1. AuY$_2$Mg, thin (110)-oriented layer, about 8 Å thick, with Pd for the outermost Au: vdW-DF-cx vacuum work function 3.5 eV
2. monoclinic Au$_6$La(001) (space group #15), 8.9 Å film: PBEsol vacuum work function 4.9 eV
3. Zn$_2$CaSr$_3$, thin (110)-oriented layer, about 8 Å thick: BEEF-vdW vacuum work function 2.9 eV
4. orthorhombic Ni$_5$MgP$_2$(010) (space group #71), 6.4 Å film: BEEF-vdW vacuum work function 4.5 eV
5. SrPt2SnAs (space group P21/m), (010) surface, 6.7 Å film: HSE06 vacuum work function 3.9 eV
6. tetragonal Al$_2$Ru$_5$Ta$_2$Ti(101) (space group #123), 12.1 Å film: r²SCAN vacuum work function 4.0 eV
7. SnIn$_2$Rh$_2$, thin (10$\bar{1}$0)-oriented layer, about 8 Å thick (on the ordered crystal's own axes), with Al for the outermost In: r²SCAN vacuum work function 4.6 eV
8. CrRuIrGa, (110) film, about 10 Å thick, with Mo for the outermost Cr: v2-sregTM vacuum work function 4.8 eV